When Ti on Si's site in 4H-SiC [P63mc] (4H polytype, charge -1, spin 1/2, on the quasi-cubic site of Si, about C1 symmetry, nucleus: C with 3 Si at 1.84 to 1.85 Å and 1 Ti at 2.12 Å, 2.12 Å from the atom with the most spin) is calculated with PBEsol on HSE06 geometries (remark: not fully relaxed; sensitive to the k-mesh), the isotropic ¹³C hyperfine coupling constant is -11.1 MHz, the dipolar part of the ¹³C hyperfine interaction, (A∥ − A_iso)/2 is -0.73 MHz and the net unpaired spin inside the atomic Voronoi polyhedron is 0.021 electrons.